First-principles data

In6Al3GaP10 in C2 was studied in mBJ, where its calculated energy band gap equals 2.10 eV.
Within LDA, a neutral N interstitial in CaCu7O12 in Im-3 (40-atom cell, from the pure elements) (remark: doubtful: it includes the strain energy of another functional's geometry) is found to have a formation enthalpy of 1.02 eV.
tetragonal InRuSc in I4mm was studied in HSE06, where its calculated energy band gap equals 0.76 eV.
Within PBEsol, a tellurium-for-iodine substitution in rhombohedral NaICl2 in R-3m (1 of 7 replaced) is found to have a calculated E_gap (HOMO-LUMO) of 0.000 eV.
Within HSE06, orthorhombic Ir5Nb3Ta in Imm2 (remark: doubtful: the cells may differ in a second way, such as a distortion that only some of them made, so their differences needn't come from the stated change) is found to have an electronic density of states near the Fermi level (within about 0.4 eV) of 0.378 states/eV per atom and an E_mix (ref. Ta4Ir5 and Nb4Ir5, both I4/mmm) of -10.39 meV atom⁻¹.
the tetragonal AlPt2CaSi(100) surface in P4/nmm (film thickness 16.5 Å) was studied in r2SCAN+SOC, where its electron work function equals 3.89 eV.
Within PET-OMAD-S+D3(BJ) (machine-learned potential), monoclinic Bi2ScSbTe6 in Pm is found to have a bulk modulus K of 44 GPa.
Within HSE06, the monoclinic GaIn2ScN4(010) surface in C2/m (film thickness 4.8 Å) is found to have a calculated energy band gap of 0.00 eV.
β-MnO2 was studied in PBEsol+DMFT, where its largest paramagnetic-state d-shell local moment at long times equals 2.884 Bohr magnetons and its largest instantaneous d-electron local moment equals 3.091 Bohr magnetons.
orthorhombic Ti3SiC in Pnma was studied in r2SCAN+D3(BJ)-ATM, where its electronic density of states near the Fermi level (within about 0.4 eV) equals 0.568 states/eV per atom.
Ca5Sn2Sb in I4/mcm was studied in HISS, where its electronic density of states near the Fermi level (within about 0.4 eV) equals 0.237 states/eV per atom.
Sn6InGe23C6 in Cm was studied in PBEsol, where its electronic density of states near the Fermi level (within about 0.4 eV) equals 0.147 states/eV per atom.